Simulation summary

the Ni2CuAl4(10-11) surface in R-3m (10.4 Å slab) was studied in rev-vdW-DF2 (remark: doubtful: it includes the strain energy of another functional's geometry), where its γ_surf equals 1.93 J/m². Within r2SCAN, the ZrAgAl(1 1 0) surface in Cmcm (9.1 Å slab) is found to have a γ_surf of 1.76 J/m². Within revTPSS, the HgSbTeI(0 1 0) surface in Cm (6.4 Å slab) (remark: doubtful: it includes the strain energy of another functional's geometry) is found to have a γ_surf of 0.32 J/m². Within MS0, the Hf2NiP(0 1 0) surface in P21/m (5.3 Å slab) (remark: doubtful: it includes the strain energy of another functional's geometry) is found to have a γ_surf of 2.27 J/m². Within HISS, the BaPtZn(11-20) surface in P-6m2 (4.4 Å slab) (remark: doubtful: it includes the strain energy of another functional's geometry) is found to have a γ_surf of 0.57 J/m². Within PBEsol, the (1 0 0) surface of nickel disulphide (NiS2) in Pnnm (13.6 Å slab) is found to have a γ_surf of 0.70 J/m². the UBi2O6(11-20) surface in P-3m1 (3.9 Å slab) was studied in CHGNet 0.3.0 (machine-learned potential), where its γ_surf equals 0.23 J/m². Within PBEsol, the (0 0 1) surface of thallous chloride (TlCl) in Fm-3m (19.0 Å slab) is found to have a γ_surf of 0.08 J/m². the Cu2In(0 0 1) surface in Cmcm (10.7 Å slab) was studied in HSE06 (remark: doubtful: it includes the strain energy of another functional's geometry), where its γ_surf equals 0.87 J/m². The (110) surface of Ca5ZnIn4 in P4/mmm (8.0 Å film) was studied in r2SCAN+SOC (remark: doubtful: it includes the strain energy of another functional's geometry), where its γ_surf equals 0.73 J/m². the FeIr3Zn2(0 1 0) surface in Cmmm (6.3 Å slab) was studied in PET-OMat-S (machine-learned potential), where its γ_surf equals 2.08 J/m². Within MACE-MPA-0 (machine-learned potential), the Pt2AuZn6(0 0 1) surface in C2/m (15.7 Å slab) is found to have a γ_surf of 0.96 J/m².